Relaxed structures from a DFT study of a free-standing (001) film of 6 cation layers cut from antipolar orthorhombic (Pbca) HfO2; indexed on a 10.0 × 5.2 × 5.0 Å cell, bare, doped with 2 Al for Hf and 1 O vacancy per 52 Å² cell

They can include metastable forms, forms that only their symmetry keeps from distorting, and reference structures, such as a clean host or a free molecule. Many lattices were held, and may come from another functional. Learned potentials proposed many of the starting structures, and made any amorphous part.

A film (2 Al, 22 Hf and 47 O atoms), relaxed in r2SCAN+rVV10:
71
Lattice="5.2154 0 0 0 9.9764 0 0 0 29.8" pbc="T T F"
O 1.593 2.072 7.011
O 4.2 2.977 7.009
Hf 5.159 1.556 7.97
Hf 2.552 3.496 7.969
O 3.865 0.055 8.765
O 1.258 4.995 8.769
O 3.759 5.155 8.86
O 1.15 9.872 8.857
O 1.061 2.471 9.471
O 3.67 2.58 9.469
Hf 2.484 0.926 10.023
Hf 5.091 4.125 10.027
Hf 2.471 6.112 10.11
Hf 5.078 8.917 10.109
O 0.648 7.096 10.629
O 3.254 7.934 10.628
O 4.048 0.265 11.354
O 1.44 4.79 11.358
O 3.906 5.278 11.395
O 1.3 9.756 11.39
O 2.057 2.084 12.028
O 4.661 2.977 12.025
Hf 0.256 6.179 12.599
Hf 2.859 8.849 12.598
Hf 0.266 1.249 12.652
Hf 2.875 3.812 12.66
O 2.032 7.102 13.202
O 4.646 7.933 13.189
O 3.93 0.271 13.865
O 1.326 4.794 13.874
O 4.055 5.263 13.9
O 1.442 9.777 13.885
O 0.728 2.129 14.553
O 3.334 2.941 14.567
Hf 2.508 6.154 15.121
Hf 5.108 8.865 15.095
Hf 2.505 1.171 15.157
Hf 5.121 3.899 15.177
O 0.713 7.101 15.728
O 3.307 7.95 15.66
O 4.045 0.269 16.391
O 1.451 4.771 16.391
O 3.944 5.251 16.42
O 1.31 9.788 16.383
O 2.04 2.095 17.095
O 4.653 2.921 17.088
Hf 2.839 8.812 17.573
Hf 0.257 1.164 17.686
Hf 2.877 3.845 17.667
Hf 0.304 6.238 17.663
O 2.143 7.014 18.122
O 4.644 7.993 18.157
O 3.9 0.285 18.929
O 1.348 4.725 18.884
O 4.078 5.198 18.909
O 1.423 9.746 18.888
O 0.697 2.112 19.664
O 3.324 2.927 19.744
Hf 2.447 1.093 20.176
Hf 5.158 3.925 20.168
Hf 2.603 5.946 20.192
Hf 4.956 8.922 20.175
O 0.71 7.081 20.321
O 3.314 7.749 20.751
O 1.384 4.814 21.441
O 1.081 9.837 21.37
O 3.545 0.026 21.549
O 4.139 5.306 21.512
Al 0.404 6.253 21.913
Al 2.282 8.665 21.919
O 1.364 7.429 22.791

A film (2 Al, 22 Hf and 47 O atoms), relaxed in r2SCAN+rVV10:
71
Lattice="5.2154 0 0 0 9.9764 0 0 0 30.1" pbc="T T F"
O 1.596 2.044 6.991
O 4.203 2.953 6.988
Hf 5.16 1.528 7.947
Hf 2.553 3.469 7.947
O 3.866 0.027 8.741
O 1.259 4.968 8.747
O 3.76 5.127 8.84
O 1.151 9.844 8.834
O 1.062 2.443 9.448
O 3.671 2.551 9.445
Hf 2.485 0.898 10
Hf 5.091 4.095 10.006
Hf 2.471 6.082 10.089
Hf 5.079 8.888 10.085
O 0.65 7.069 10.612
O 3.256 7.904 10.607
O 4.049 0.235 11.329
O 1.44 4.76 11.337
O 3.906 5.249 11.375
O 1.3 9.726 11.367
O 2.058 2.054 12
O 4.663 2.946 11.996
Hf 0.268 1.221 12.629
Hf 2.877 3.779 12.637
Hf 0.256 6.148 12.579
Hf 2.859 8.821 12.573
O 2.028 7.079 13.192
O 4.638 7.894 13.182
O 3.93 0.237 13.837
O 1.326 4.763 13.851
O 4.058 5.23 13.88
O 1.445 9.746 13.866
O 0.73 2.097 14.524
O 3.339 2.905 14.534
Hf 2.509 1.139 15.14
Hf 2.512 6.12 15.097
Hf 5.11 8.846 15.074
Hf 5.122 3.862 15.16
O 0.734 7.095 15.735
O 3.337 7.889 15.701
O 4.057 0.232 16.353
O 1.45 4.754 16.368
O 3.938 5.222 16.399
O 1.319 9.751 16.373
O 2.035 2.077 17.047
O 4.651 2.9 17.06
Hf 0.281 6.219 17.623
Hf 2.839 8.783 17.59
Hf 0.264 1.137 17.666
Hf 2.872 3.815 17.66
O 2.08 7.033 18.232
O 4.597 7.9 18.297
O 3.865 0.249 18.831
O 1.329 4.752 18.865
O 4.073 5.205 18.892
O 1.392 9.726 18.897
O 0.683 2.084 19.619
O 3.301 2.929 19.635
Hf 5.15 3.879 20.114
Hf 2.492 1.07 20.162
Hf 2.61 5.955 20.19
Hf 4.941 9.047 20.254
O 0.854 7.225 20.647
O 3.376 7.744 21.004
O 3.874 0.364 21.348
O 1.369 4.776 21.386
O 1.282 9.752 21.445
O 4.108 5.209 21.476
Al 1.923 8.215 21.941
Al 0.331 6.103 22.025
O 1.174 7.169 23.112

A film (2 Al, 22 Hf and 47 O atoms), relaxed in r2SCAN+rVV10:
71
Lattice="5.2154 0 0 0 9.9764 0 0 0 29.1" pbc="T T F"
O 1.59 2.064 6.996
O 4.198 2.977 7.001
Hf 5.155 1.551 7.955
Hf 2.543 3.494 7.951
O 1.246 4.996 8.731
O 3.855 0.061 8.753
O 3.745 5.163 8.822
O 1.14 9.871 8.846
O 1.049 2.472 9.455
O 3.654 2.589 9.466
Hf 2.473 0.927 10.012
Hf 5.081 4.135 9.988
Hf 2.459 6.117 10.079
Hf 5.065 8.916 10.096
O 0.629 7.088 10.59
O 3.238 7.938 10.598
O 4.035 0.268 11.342
O 1.426 4.787 11.318
O 3.895 5.269 11.353
O 1.289 9.751 11.377
O 2.04 2.076 12.018
O 4.654 2.975 12.055
Hf 0.254 1.235 12.643
Hf 2.85 3.816 12.625
Hf 0.238 6.184 12.569
Hf 2.847 8.844 12.583
O 2.036 7.082 13.137
O 4.649 7.954 13.129
O 1.31 4.782 13.821
O 4.019 5.258 13.845
O 3.921 0.274 13.857
O 1.431 9.766 13.882
O 0.714 2.094 14.577
O 3.297 2.928 14.568
Hf 5.1 3.886 15.085
Hf 2.483 6.186 15.088
Hf 5.09 8.844 15.079
Hf 2.502 1.142 15.15
O 0.623 7.019 15.536
O 3.246 8.014 15.541
O 1.427 4.711 16.316
O 3.946 5.234 16.334
O 4.013 0.268 16.395
O 1.295 9.769 16.403
O 4.661 2.931 17.058
O 2.066 2.051 17.204
Hf 0.3 6.146 17.547
Hf 0.217 1.184 17.643
Hf 2.884 3.878 17.585
Hf 2.818 8.769 17.564
O 2.16 6.915 17.692
O 4.738 8.023 17.84
O 1.387 4.674 18.822
O 4.05 5.217 18.819
O 3.965 0.293 18.949
O 1.395 9.76 18.931
O 0.657 2.113 19.715
O 3.341 3.022 19.735
Hf 5.078 8.653 19.795
O 0.634 6.843 19.866
O 3.12 7.979 19.916
Hf 2.469 1.258 20.004
Hf 5.163 4.003 20.122
Hf 2.558 5.941 20.175
O 1.268 4.852 21.403
O 4.097 5.428 21.404
O 2.597 0.199 21.631
Al 0.318 6.49 21.72
Al 2.965 8.476 21.717
O 4.717 8.178 21.844
O 1.936 7.165 22.104

A film (2 Al, 22 Hf and 47 O atoms), relaxed in r2SCAN+rVV10:
71
Lattice="5.2154 0 0 0 9.9764 0 0 0 30.2" pbc="T T F"
O 1.662 1.929 6.999
O 4.27 2.839 7.003
Hf 0.013 1.414 7.96
Hf 2.617 3.356 7.957
O 1.323 4.859 8.747
O 3.822 5.02 8.839
O 3.932 9.896 8.764
O 1.217 9.734 8.856
O 1.128 2.335 9.456
O 3.733 2.445 9.462
Hf 2.549 0.79 10.021
Hf 5.158 3.991 10.003
Hf 2.536 5.979 10.092
Hf 5.141 8.778 10.106
O 0.708 6.955 10.608
O 3.318 7.797 10.618
O 1.504 4.653 11.336
O 4.111 0.124 11.359
O 3.973 5.137 11.37
O 1.365 9.611 11.39
O 2.12 1.942 12.005
O 4.731 2.83 12.016
Hf 0.34 1.103 12.647
Hf 2.942 3.673 12.627
Hf 0.314 6.044 12.58
Hf 2.928 8.717 12.601
O 2.104 6.954 13.165
O 4.715 7.802 13.181
O 4.003 0.138 13.884
O 1.389 4.645 13.852
O 4.121 5.116 13.867
O 1.524 9.639 13.899
O 0.799 1.975 14.542
O 3.388 2.804 14.53
Hf 2.562 6.011 15.066
Hf 5.164 8.743 15.108
Hf 2.589 1.057 15.178
Hf 5.182 3.73 15.157
O 0.782 6.971 15.665
O 3.371 7.806 15.651
O 4.13 0.173 16.449
O 1.496 4.666 16.385
O 3.99 5.083 16.36
O 1.352 9.697 16.393
O 4.681 2.703 17.021
O 1.977 1.99 17.121
Al 0.334 1.095 17.321
Hf 2.821 8.736 17.523
Hf 0.273 6.041 17.555
Hf 2.952 3.697 17.674
O 4.678 7.85 18.053
O 1.991 7.055 18.219
O 0.742 0.244 18.913
O 1.302 4.698 18.931
O 3.996 5.266 18.85
O 3.405 9.797 19.121
O 3.378 2.857 19.523
Al 4.917 8.817 19.56
Hf 2.206 1.305 20.069
Hf 2.405 6.132 20.124
Hf 5.01 4.077 20.326
O 1.022 7.959 20.619
O 0.701 2.411 20.7
O 3.701 7.799 20.685
O 3.66 5.173 21.405
O 0.959 5.459 21.385
O 2.644 0.534 21.783
Hf 4.826 6.891 22.151
Hf 2.2 8.651 22.248
O 3.222 7.306 23.201
O 0.557 8.283 23.182

A film (2 Al, 22 Hf and 47 O atoms), relaxed in r2SCAN+rVV10:
71
Lattice="5.2154 0 0 0 9.9764 0 0 0 30.4" pbc="T T F"
O 1.691 1.928 7.011
O 4.299 2.834 7.013
Hf 0.043 1.413 7.974
Hf 2.648 3.354 7.969
O 1.356 4.86 8.759
O 3.964 9.894 8.781
O 3.855 5.019 8.852
O 1.25 9.735 8.873
O 1.162 2.336 9.467
O 3.766 2.443 9.472
Hf 2.581 0.791 10.037
Hf 5.19 3.989 10.017
Hf 2.569 5.978 10.103
Hf 5.174 8.781 10.123
O 0.744 6.959 10.626
O 3.354 7.795 10.641
O 1.538 4.655 11.347
O 4.143 0.124 11.376
O 4.007 5.139 11.383
O 1.398 9.611 11.409
O 2.154 1.942 12.014
O 4.765 2.831 12.018
Hf 2.976 3.672 12.639
Hf 0.348 6.045 12.592
Hf 2.963 8.719 12.619
Hf 0.373 1.108 12.663
O 2.128 6.966 13.198
O 4.741 7.793 13.219
O 4.042 0.133 13.902
O 1.423 4.651 13.86
O 4.155 5.12 13.883
O 1.561 9.638 13.921
O 0.829 1.978 14.547
O 3.426 2.804 14.528
Hf 2.599 6.01 15.084
Hf 5.203 8.75 15.134
Hf 2.625 1.06 15.192
Hf 5.214 3.738 15.172
O 0.842 7.005 15.743
O 3.431 7.783 15.719
O 1.53 4.691 16.382
O 4.025 5.093 16.383
O 1.391 9.694 16.424
O 4.163 0.163 16.476
O 4.709 2.708 17.008
O 2.011 2.009 17.057
Al 0.371 1.128 17.295
Hf 0.315 6.048 17.604
Hf 2.849 8.707 17.559
Hf 2.966 3.685 17.676
O 4.677 7.856 18.198
O 1.966 7.09 18.352
O 0.709 0.388 18.912
O 1.327 4.61 18.87
O 4.039 5.227 18.862
O 3.341 9.805 19.176
O 3.378 2.859 19.551
Al 4.907 9.018 19.582
Hf 2.544 6.019 20.133
Hf 2.182 1.334 20.161
Hf 5.053 4.07 20.356
O 0.698 2.434 20.837
O 3.324 7.718 20.855
O 0.61 8.412 20.952
O 0.985 5.543 21.215
O 3.771 5.181 21.521
O 2.599 0.615 21.873
Hf 4.927 6.978 22.21
Hf 2.34 8.685 22.399
O 1.233 7.373 23.325
O 3.883 8.138 23.389

A film (2 Al, 22 Hf and 47 O atoms), relaxed in r2SCAN+rVV10:
71
Lattice="5.2154 0 0 0 9.9764 0 0 0 30.1" pbc="T T F"
O 1.704 2.139 7.009
O 4.304 3.022 7.042
Hf 0.075 1.614 7.986
Hf 2.66 3.548 8.008
O 1.36 5.068 8.814
O 4.008 0.113 8.854
O 3.861 5.195 8.91
O 1.285 9.937 8.919
O 1.196 2.546 9.449
O 3.802 2.627 9.499
Hf 2.622 0.985 10.078
Hf 5.203 4.17 10.073
Hf 2.564 6.156 10.158
Hf 5.21 8.995 10.187
O 0.76 7.184 10.744
O 3.403 7.964 10.664
O 1.512 4.883 11.407
O 4.012 5.325 11.431
O 1.455 9.775 11.437
O 4.196 0.304 11.535
O 2.131 2.21 11.841
O 4.789 2.993 12.082
Hf 2.97 8.792 12.615
Hf 0.574 1.317 12.684
Hf 2.971 3.833 12.679
Hf 0.319 6.244 12.691
O 2.11 7.088 13.223
O 4.801 8.276 13.438
O 2.265 0.244 13.758
O 1.325 4.746 13.84
O 4.067 5.263 13.906
O 3.303 2.788 14.488
O 0.721 1.992 14.591
Hf 5.061 3.778 15.136
Al 2.45 1.261 15.243
Hf 2.446 6.061 15.151
Al 4.985 8.561 15.299
O 0.641 6.986 15.631
O 3.361 7.774 15.654
O 3.905 0.199 15.959
O 1.123 9.568 16.102
O 1.354 4.653 16.344
O 3.846 5.102 16.372
O 1.981 1.934 16.932
O 4.555 2.824 16.973
Hf 0.114 1.007 17.353
Hf 2.717 8.735 17.377
Hf 2.763 3.708 17.615
Hf 0.163 6.143 17.553
O 1.967 6.991 18.066
O 4.541 7.893 18.091
O 3.777 0.214 18.597
O 1.286 9.691 18.666
O 1.206 4.682 18.802
O 3.95 5.145 18.841
O 0.54 2.024 19.47
O 3.146 2.856 19.541
Hf 2.326 1.025 19.921
Hf 4.967 9.01 20.012
Hf 4.993 3.814 20.071
Hf 2.386 5.802 20.161
O 0.931 7.353 20.606
O 3.56 7.47 20.648
O 3.644 0.077 21.157
O 1.043 4.785 21.328
O 1.147 9.883 21.27
O 3.763 4.953 21.42
Hf 2.455 8.429 22.115
Hf 5.046 6.485 22.151
O 1.502 7.007 23.073
O 4.102 7.936 23.091

A film (2 Al, 22 Hf and 47 O atoms), relaxed in r2SCAN+rVV10:
71
Lattice="5.2154 0 0 0 9.9764 0 0 0 30.1" pbc="T T F"
O 4.361 3.062 6.993
O 1.765 2.157 7.05
Hf 0.091 1.63 7.966
Hf 2.734 3.586 7.991
O 4.046 0.087 8.748
O 1.315 9.887 8.811
O 1.434 5.059 8.887
O 3.942 5.179 8.968
O 3.839 2.595 9.416
O 1.221 2.498 9.502
Hf 2.644 0.962 9.947
Hf 0.039 4.125 10.137
Hf 0.056 8.952 10.118
Hf 2.643 6.111 10.235
O 3.469 7.959 10.62
O 0.955 7.239 10.902
O 4.173 0.287 11.338
O 1.451 9.896 11.338
O 1.582 4.778 11.483
O 4.112 5.36 11.504
O 4.704 2.938 11.877
O 2.189 2.176 12.243
Hf 3.025 9.008 12.521
Hf 0.395 1.368 12.692
Hf 3.137 3.914 12.845
Hf 0.437 6.149 12.772
O 4.587 7.843 13.202
O 2.287 5.877 13.644
O 3.993 0.292 13.816
O 4.899 4.707 13.846
O 1.496 9.658 13.823
O 0.692 2.179 14.583
O 3.335 2.98 14.678
Hf 2.465 1.177 15.133
Hf 5.046 8.801 15.095
Al 5.019 3.698 15.355
Al 2.407 6.19 15.416
O 0.756 7.065 15.564
O 3.284 7.803 15.659
O 1.307 4.69 16.115
O 3.796 5.213 16.192
O 3.964 0.208 16.312
O 1.249 9.747 16.322
O 1.98 2.026 17.024
O 4.603 2.923 17.02
Hf 0.126 6.135 17.418
Hf 2.738 3.835 17.463
Hf 2.789 8.717 17.524
Hf 0.169 1.14 17.606
O 1.961 6.955 18.047
O 4.594 7.883 18.1
O 1.186 4.687 18.682
O 3.927 5.178 18.734
O 3.825 0.207 18.789
O 1.356 9.698 18.825
O 3.147 2.875 19.518
O 0.548 2.016 19.553
Hf 4.962 3.848 19.979
Hf 2.391 1.058 20.064
Hf 2.379 5.834 20.073
Hf 5.005 9.043 20.148
O 3.559 7.498 20.635
O 0.966 7.375 20.652
O 1.051 4.796 21.227
O 3.667 0.092 21.317
O 3.768 4.972 21.328
O 1.17 9.898 21.407
Hf 5.075 6.442 22.143
Hf 2.46 8.387 22.164
O 1.511 6.944 23.107
O 4.124 7.868 23.1

A film (2 Al, 22 Hf and 47 O atoms), relaxed in r2SCAN+rVV10:
71
Lattice="5.2154 0 0 0 9.9764 0 0 0 30.4" pbc="T T F"
O 1.996 2.046 7.006
O 4.547 2.856 7.587
Hf 0.426 1.289 7.881
Hf 2.755 3.421 8.292
O 4.199 0.039 8.906
O 1.436 9.632 8.91
O 1.452 4.88 9.005
O 3.934 5.076 8.986
O 1.226 2.232 9.473
O 3.583 2.655 10.036
Hf 2.747 0.762 10.058
Hf 0.045 3.938 10.175
Hf 2.723 6.015 10.332
Hf 0.133 8.938 10.368
O 3.522 7.898 10.779
O 0.942 7.142 10.87
O 1.652 4.719 11.54
O 4.234 5.205 11.469
O 1.585 9.838 11.48
O 4.17 0.331 11.589
O 0.397 2.661 12.049
Hf 0.299 6.124 12.728
Hf 2.89 8.776 12.684
Al 1.801 3.438 12.791
Al 4.627 1.541 13.006
O 4.687 7.852 13.348
O 2.123 7.011 13.353
O 3.064 2.438 13.532
O 3.892 0.16 14.005
O 1.364 4.662 14.019
O 4.146 5.201 14.145
O 1.464 9.599 14.056
O 0.476 2.1 14.575
Hf 2.343 1.06 15.134
Hf 2.571 6.117 15.183
Hf 5.099 8.829 15.194
Hf 5.167 3.947 15.375
O 0.732 7.086 15.867
O 3.34 7.853 15.9
O 3.958 0.262 16.46
O 1.425 4.804 16.51
O 1.258 9.779 16.52
O 3.897 5.205 16.597
O 1.897 2.193 16.979
O 4.486 2.875 17.089
Hf 0.181 1.175 17.732
Hf 0.236 6.285 17.747
Hf 2.834 8.805 17.716
Hf 2.794 3.841 17.82
O 2.011 7.094 18.419
O 4.618 7.987 18.408
O 3.846 0.312 18.977
O 1.241 4.784 18.999
O 1.379 9.8 19.012
O 3.997 5.262 19.058
O 0.609 2.152 19.673
O 3.207 2.941 19.741
Hf 2.4 1.128 20.265
Hf 5.025 3.953 20.288
Hf 2.431 5.94 20.368
Hf 5.03 9.126 20.351
O 1.008 7.489 20.938
O 3.619 7.581 20.939
O 3.696 0.179 21.514
O 1.095 4.909 21.534
O 1.191 0.042 21.609
O 3.806 5.054 21.637
Hf 5.093 6.568 22.43
Hf 2.485 8.507 22.424
O 1.52 7.096 23.394
O 4.126 7.985 23.392

A film (2 Al, 22 Hf and 47 O atoms), relaxed in r2SCAN+rVV10:
71
Lattice="5.2154 0 0 0 9.9764 0 0 0 30.3" pbc="T T F"
O 4.668 3.315 7.018
O 2.131 2.219 7.566
Hf 3.078 3.928 8.039
Hf 0.238 1.84 8.097
O 4.248 0.275 8.677
O 1.436 9.873 8.742
O 1.635 5.117 9.112
O 4.164 5.33 9.161
O 3.907 2.797 9.45
Hf 2.71 1.088 9.741
O 1.132 2.487 9.84
Hf 0.141 9.131 10.132
O 3.688 8.009 10.343
Hf 0.149 4.209 10.422
Hf 2.784 6.208 10.459
O 1.476 0.292 11.255
O 4.118 0.38 11.259
O 1.401 7.596 11.464
O 1.618 4.905 11.714
O 4.196 5.497 11.717
O 4.581 3.012 11.997
Hf 2.853 9.062 12.381
Hf 0.269 1.426 12.768
O 2.073 2.305 12.966
Hf 3.123 4.058 13.148
Hf 0.48 6.277 13.149
O 4.363 7.932 13.077
O 1.347 9.723 13.709
O 3.854 0.396 13.758
O 2.356 5.772 13.947
O 4.928 4.673 14.028
O 0.432 2.12 14.877
Hf 4.915 8.91 14.946
O 0.666 7.14 15.037
Hf 2.34 1.321 15.066
O 3.216 3.171 15.093
Al 4.958 3.732 15.572
O 3.241 7.913 15.577
Al 2.278 6.341 15.679
O 1.154 9.764 16.235
O 3.851 0.291 16.286
O 1.152 4.751 16.311
O 3.744 5.33 16.437
O 1.914 2.009 17.146
O 4.56 2.995 17.332
O 1.779 6.976 17.447
Hf 2.709 8.794 17.376
Hf 2.636 3.844 17.516
Hf 0.103 1.116 17.571
Hf 5.214 6.016 17.747
O 4.393 7.814 18.125
O 1.262 9.57 18.749
O 3.763 0.131 18.788
O 1.169 4.591 18.885
O 3.772 5.057 18.997
O 0.502 1.813 19.638
O 3.061 2.695 19.829
Hf 4.964 8.794 19.992
Hf 2.332 0.855 20.083
Hf 4.881 3.595 20.065
O 0.632 6.87 20.184
Hf 2.276 5.531 20.476
O 3.485 7.336 20.769
O 1.193 9.452 21.337
O 3.712 9.872 21.322
O 0.922 4.406 21.453
O 3.739 4.722 21.598
Hf 5.006 6.242 22.038
Hf 2.694 8.349 22.318
O 1.704 6.631 22.503
O 4.26 7.606 23.282
